Simulation summary

GGA-PBEsol gives Fr8 Sn1 Te8 Zr1 [Amm2] a heat of formation of -0.88 eV atom⁻¹. r²SCAN predicts that Ni3Cu3Ga2 [Pmmm] has a heat of formation of -0.22 eV atom⁻¹. BEEF-vdW predicts that SrRuAs [P4/nmm] has a heat of formation of -0.62 eV atom⁻¹. GGA-PBEsol gives Ag1 Cl6 Rb2 Rh1 [Fm-3m] a heat of formation of -1.21 eV atom⁻¹. MACE-MPA-0 (machine-learned potential) gives Pt3 Sn1 Y3 [Cmcm] a heat of formation of -1.09 eV atom⁻¹. HSE predicts that Ga4B3P7 [R3] has a heat of formation of -0.34 eV atom⁻¹. AM05 gives Pt3Se [Cmcm] (remark: doubtful: it includes the strain energy of another functional's geometry) a heat of formation of 0.11 eV atom⁻¹. PET-OMat-S (machine-learned potential) predicts that Fe3 Pt1 [P4/mmm] has a heat of formation of -0.08 eV atom⁻¹. rev-vdW-DF2 gives Al3 Se4 [R-3m] a heat of formation of -0.76 eV atom⁻¹. GGA-PBEsol gives Co2 Hf1 Si6 Ti1 Zr2 [Cm] a heat of formation of -0.47 eV atom⁻¹. r2SCAN+rVV10 gives Pt1 Se8 Sn2 V1 [P3m1] a heat of formation of -0.51 eV atom⁻¹. r2SCAN+rVV10 predicts that O1 Sc6 Sn2 [P-3m1] (remark: doubtful: it includes the strain energy of another functional's geometry) has a heat of formation of -1.19 eV atom⁻¹. SevenNet-0 (machine-learned potential) predicts that Pt2 S1 Se5 Sn1 [P3m1] (remark: doubtful: it includes the strain energy of another functional's geometry) has a heat of formation of -0.37 eV atom⁻¹. r²SCAN predicts that Hf1 O4 Sn1 [I-4m2] has a heat of formation of -2.84 eV atom⁻¹. HSE predicts that Cu4 In1 Sb1 Sn2 [Pmm2] has a heat of formation of 0.03 eV atom⁻¹. HSE06+D3(BJ) gives Bi4 Ti1 [Ibam] a heat of formation of -0.10 eV atom⁻¹. r²SCAN gives Cu2 Ge1 S3 [Cm] a heat of formation of -0.34 eV atom⁻¹. In experiments on Cu2 Ge1 S3 (Cc), the formation enthalpy is -226 kJ/mol, or -0.39 eV/atom (298 K, EMF). MACE-MPA-0 (machine-learned potential) predicts that Sr2ScCuO6 [Fm-3m] has a heat of formation of -2.22 eV atom⁻¹. HSE predicts that Y3TaO7 [Cmcm] (remark: doubtful: it includes the strain energy of another functional's geometry) has a heat of formation of -3.62 eV atom⁻¹. r2SCAN+rVV10 predicts that Pd4CoNiIn6 [I4/mmm] has a heat of formation of -0.39 eV atom⁻¹. GGA-PBEsol predicts that Ge1 S2 Si1 Y4 [Cmmm] has a heat of formation of -1.55 eV atom⁻¹. r²SCAN predicts that Fe1 Mo1 O6 Pb2 [P4/mmm] (remark: doubtful) has a heat of formation of -1.67 eV atom⁻¹. HSE06+D3(BJ) predicts that Sb1 Se2 [C2/m] (input structure in space group C2/m) (remark: doubtful: it includes the strain energy of another functional's geometry) has a heat of formation of -0.22 eV atom⁻¹. OFR2 predicts that Mo1 S8 Ti2 W1 [Imm2] (remark: doubtful: it includes the strain energy of another functional's geometry) has a heat of formation of -1.13 eV atom⁻¹. GGA-PBEsol gives Hg1 Se1 Si1 [P2_1/m] a heat of formation of -0.01 eV atom⁻¹. MS-PBEl gives Al1 Ni1 Ta6 [Pm-3] (remark: doubtful: it includes the strain energy of another functional's geometry) a heat of formation of -0.07 eV atom⁻¹. rMS-RPBEl predicts that F1 Nb1 O7 Sb1 Ta1 [Amm2] has a heat of formation of -2.18 eV atom⁻¹. r²SCAN gives As1 Ca1 Cu1 [P-6m2] a heat of formation of -0.91 eV atom⁻¹. r2SCAN+rVV10 gives Al2 Cu6 Ir1 Ni3 [P3m1] a heat of formation of -0.11 eV atom⁻¹. vdW-DF-cx gives Ga1 Mo1 Ti4 [P4/mcc] (remark: doubtful: it includes the strain energy of another functional's geometry) a heat of formation of -0.06 eV atom⁻¹. optPBE-vdW predicts that Ba5In [P4/mmm] has a heat of formation of -0.15 eV atom⁻¹. MACE-MPA-0 (machine-learned potential) predicts that Co2 Fe3 Ni2 [Imm2] has a heat of formation of 0.02 eV atom⁻¹.